First-principles data

According to MS-PBEl, TaRhNi2 (space group P4/mmm) (remark: doubtful: it includes the strain energy of another functional's geometry) has an E_form of -0.45 eV atom⁻¹. According to DFT (r2SCAN), V2Ir3Mg (space group P4/mmm) (on the lattice of V2Ir3Al) has a DOS near EF (about ±0.2 eV) of 0.859 states/eV per atom, a direction-averaged ωp of 5.896 eV, a free-carrier plasma energy in the ab plane of 6.224 eV, a c-axis unscreened plasma energy of 5.176 eV, a ρ0λ averaged over transport directions of 7.560 10⁻¹⁶ Ω m² and an in-plane ρλ product of 6.525 10⁻¹⁶ Ω m².